Compound; Space group; Functional; Electron band mass [m0]
monoclinic Li2 O4 Rh1 Tl1; P2/m, No. 10; HSE06; 0.53
tetragonal Ag5 F8 La1; I-4m2, No. 119; PBEsol; 0.65